Calculations on Ca2O2Cl2 (C2/m) with r2SCAN+rVV10 yield a B0 of 30 GPa.
Calculations on the (11-20) surface of Sn3W2O9 (P63/m) with DFT (r2SCAN) yield an ionization energy of 5.84 eV.